Computed values

When ScCI (C2/m) is calculated with r2SCAN+rVV10, the sliding energy barrier is 1.11 meV Å⁻² and the barrier height for layer gliding (at the higher-barrier gap where there are two) is 1.11 meV Å⁻². We ran r2SCAN+D4 on TiTeSe (C2/m) and found that its sliding energy barrier is 3.06 meV Å⁻² and its barrier height for layer gliding (at the higher-barrier gap where there are two) is 3.06 meV Å⁻². We ran r2SCAN+D4 on Ta2AsSe2 (R3m) and found that its sliding energy barrier is 1.11 meV Å⁻² and its barrier height for layer gliding (at the higher-barrier gap where there are two) is 1.11 meV Å⁻². When titanium monobromide (R-3m) is calculated with r2SCAN+rVV10, the sliding energy barrier is 1.11 meV Å⁻². When Cd2OCl2 (P-3m1) is calculated with r2SCAN+rVV10, the sliding energy barrier is 1.07 meV Å⁻² and the barrier height for layer gliding (at the higher-barrier gap where there are two) is 1.07 meV Å⁻². We ran r2SCAN+rVV10 on TlHf2Te4 (R3m) and found that its sliding energy barrier is 1.31 meV Å⁻² and its barrier height for layer gliding (at the higher-barrier gap where there are two) is 1.31 meV Å⁻². When Pb2Cd(BO3)2 (P-3) is calculated with vdW-DF3-opt2, the sliding energy barrier is 3.49 meV Å⁻² and the barrier height for layer gliding (at the higher-barrier gap where there are two) is 3.49 meV Å⁻². When Sc2NCl2 (R-3m) is calculated with r2SCAN+rVV10, the sliding energy barrier is 0.96 meV Å⁻² and the barrier height for layer gliding (at the higher-barrier gap where there are two) is 0.96 meV Å⁻².